Computed values

Q: What does transition-state theory on optB88-vdW//r²SCAN+rVV10 give for the reaction HfCl4 → HfCl3* + Cl* at a full inhibitor layer of butyl(dimethylamino)dimethylsilane (bound by SiMe2(nBu)(NMe2) → SiC8H20N* + ½ H2; 1.3 per nm²) on bare Cu(111) (1.48 nm² cell, gas at 10 Pa) (remark: not checked against measurements; from a constrained structure, not a true saddle; the top may be a constrained point on the way into the layer; with estimated vibrations)?
A: The log10 of the rate constant from the adsorbed state in s⁻¹ at 250 °C is 10.3 and the log10(k<sub>rev</sub>/s⁻¹) at 250 °C is 10.7.

Q: What does transition-state theory on rev-vdW-DF2//r²SCAN+rVV10 give for the reaction O-H* + Cu(dmap)2 → O-Cu(dmap)* + Hdmap (Cu(dmap)2 = bis(1-dimethylamino-2-propoxo)copper) at a full inhibitor layer of (dimethylamino)trimethylsilane (bound by SiMe3(NMe2) + H* → SiC3H9* + C2H7N; 2.8 per nm²) on a-SiO<sub>2</sub> with a surface OH coverage of 4.1 per nm² (surface cell area 1.45 nm², p = 10 Pa) (remark: not checked against measurements; one patch of a glass that a learned potential made; the slab has a lower form; with estimated vibrations)?
A: The log10(k<sub>rev</sub>/s⁻¹) at 250 °C is 8.9 and the log10 of the reaction probability at 250 °C is -23.7.

Task: estimate the transition-state theory on rev-vdW-DF2//r²SCAN+rVV10 result for the reaction Hf(NEtMe)4 → Hf(NEtMe)3* + NEtMe* (Hf(NEtMe)4 = tetrakis(ethylmethylamido)hafnium) at a full inhibitor layer of aniline (bound by aniline → C6H6N* + ½ H2; 2.7 per nm²) on bare W(110) (1.48 nm² cell, gas at 10 Pa) (remark: not checked against measurements; from a constrained structure, not a true saddle; the inhibitors move aside, over an unknown barrier; with estimated vibrations).
Answer: log10 of the rate constant from the adsorbed state in s⁻¹ at 250 °C -23.7

Task: estimate the transition-state theory on HSE06-D3(BJ)//r²SCAN+rVV10 result for HfCl4 adsorbed on a full inhibitor layer of FC6H4NH2 (bound by FC6H4NH2 + OH* → C6H5NF* + H2O; 3.3 per nm²), less one molecule per cell, on a-HfO<sub>2</sub> with a surface OH coverage of 6.7 per nm² (surface cell area 1.19 nm², p = 10 Pa) (remark: not checked against measurements; one patch of a glass that a learned potential made; with estimated vibrations).
Answer: log10 θ<sub>mol</sub>,eq (fractional, non-reactive) at 250 °C 0.0

Q: What does rev-vdW-DF2//r²SCAN+rVV10 give for the reaction [C7H8N]* + Ru(tmm)(CO)3 → [C7H8N]Ru(tmm)(CO)2* + CO (Ru(tmm)(CO)3 = tricarbonyl(trimethylenemethane)ruthenium) at a full inhibitor layer of p-toluidine (bound by toluidine → C7H8N* + ½ H2; 5.6 per nm²), less one molecule per cell, on clean (100) surface of TiN (supercell area of 1.78 nm²) (remark: not checked against measurements; from a constrained structure, not a true saddle; its electronic state is in doubt)?
A: The E<sub>TS</sub> − E<sub>IS</sub>, with the adsorbed state as initial state (IS) is 9.34 eV.

Task: estimate the r²SCAN+rVV10 result for MoCl5 adsorbed on a full inhibitor layer of bis(dimethylamino)dimethylsilane (bound by SiMe2(NMe2)2 → SiC4H12N* + C2H6N*; 1.3 per nm²) on clean C54-TiSi<sub>2</sub>(001) (supercell area of 1.57 nm²) (remark: the inhibitors move aside, over an unknown barrier; the slab has a lower form).
Answer: d(Cl_ads–Ti_surf), shortest 2.35 angstrom, d(Mo_ads–Si_surf), shortest 2.51 angstrom and height of the precursor Mo atom above the topmost heavy atom of the undisturbed layer -1.5 angstrom

Task: estimate the transition-state theory on optB88-vdW//r²SCAN+rVV10 result for H2 adsorbed on Si(100)-(2×1), with one H on each dimer atom, carrying the product of Si-H* + MoO2Cl2 → Si-MoO2Cl* + HCl (with one of its O inserted into a bond of the surface) (1.18 nm² cell, gas at 10 Pa) (remark: not checked against measurements; a structure isn't fully relaxed; the precursor's own reaction is doubtful).
Answer: log10 θ<sub>mol</sub>,eq (fractional, non-reactive) at 250 °C -9.7

Task: estimate the r²SCAN+rVV10 result for MoCl5 adsorbed on a full inhibitor layer of butanal (bound by butanal → C4H7O* + ½ H2; 6.1 per nm²), less one molecule per cell, on bare (0001) face of cobalt (supercell area of 1.47 nm²) (remark: not checked against measurements; it binds more strongly between the inhibitors; the adsorbed precursor is ionized, so this holds only at about one per cell; the inhibitors move aside, over an unknown barrier; the reference layer relaxed to a lower form).
Answer: molecular adsorption energy (negative if bound) -1.34 eV

Q: What does transition-state theory on rev-vdW-DF2//r²SCAN+rVV10 give for the reaction O-H* + Mo(NMe2)4 → O-Mo(NMe2)3* + HNMe2 (Mo(NMe2)4 = tetrakis(dimethylamido)molybdenum) on a-WO<sub>3</sub> surface (4.1 OH nm⁻²) representing the native oxide of tungsten (surface cell area 1.46 nm², p = 10 Pa) (remark: this method missed its lab check on sticking probabilities; a lower path may exist; one patch of a glass that a learned potential made)?
A: The common logarithm of the net per-site reaction rate in s⁻¹ at 150 °C, competition from other reactions ignored is 4.2, the common logarithm of the net per-site reaction rate in s⁻¹ at 250 °C, competition from other reactions ignored is 4.1, the common logarithm of the net per-site reaction rate in s⁻¹ at 350 °C, competition from other reactions ignored is 4.1 and the common logarithm of the net per-site reaction rate in s⁻¹ at 450 °C, competition from other reactions ignored is 4.1.

Q: What does rev-vdW-DF2//r²SCAN+rVV10 give for the reaction [C2H3O2]* + MoO2(acac)2 → acac* + [C2H3O2]MoO2(acac)* (MoO2(acac)2 = bis(acetylacetonato)dioxomolybdenum) at a full inhibitor layer of acetic acid (bound by AcOH + OH* → C2H3O2* + H2O; 5.4 per nm²), less one molecule per cell, on a-Al<sub>2</sub>O<sub>3</sub> with a surface OH coverage of 7.2 per nm² (supercell area of 1.11 nm²) (remark: not checked against measurements; from a constrained structure, not a true saddle; one patch of a glass that a learned potential made; the reference layer relaxed to a lower form; the slab has a lower form)?
A: The apparent activation energy relative to the separated reactants is 1.48 eV and the E<sub>TS</sub> − E<sub>IS</sub>, with the adsorbed state as initial state (IS) is 2.36 eV.

Q: What does transition-state theory on optB88-vdW//r²SCAN+rVV10 give for the reaction RuO4 → RuO3* + O* at a full inhibitor layer of butanethiol (bound by BuSH → C4H9S* + ½ H2; 5.7 per nm²) on bare (0001) face of ruthenium (surface cell area 1.57 nm², p = 10 Pa) (remark: not checked against measurements; each molecule is taken to wait as the bound ion; from a constrained structure, not a true saddle; the inhibitors move aside, over an unknown barrier; the rate leaves out the wait in a deeper state, so may be far too fast; the top may be a constrained point on the way into the layer; with estimated vibrations)?
A: The log10(k<sub>rev</sub>/s⁻¹) at 250 °C is -16.7 and the log10 of the reaction probability at 250 °C is -6.3.

Q: What does transition-state theory on r²SCAN+rVV10 give for the reaction [C9H21NO3Si]H* + Ru(EtCp)2 → [C9H21NO3Si]Ru(EtCp)* + EtCpH (Ru(EtCp)2 = bis(ethylcyclopentadienyl)ruthenium) at a full inhibitor layer of (3-aminopropyl)triethoxysilane (bound by APTES → SiC9H22NO3* + H*; 1.7 per nm²), less one molecule per cell, on amorphous Si3N4 with 4.3 NH2 and 4.3 NH per nm² (1.16 nm² cell, gas at 10 Pa) (remark: not checked against measurements; its edge-sharing tetrahedra may be unusually reactive; one patch of a glass that a learned potential made; the slab has a lower form; with estimated vibrations)?
A: The common logarithm of the net per-site reaction rate in s⁻¹ at 150 °C, competition from other reactions ignored is -26.3, the common logarithm of the net per-site reaction rate in s⁻¹ at 250 °C, competition from other reactions ignored is -21.6 and the common logarithm of the net per-site reaction rate in s⁻¹ at 350 °C, competition from other reactions ignored is -18.3.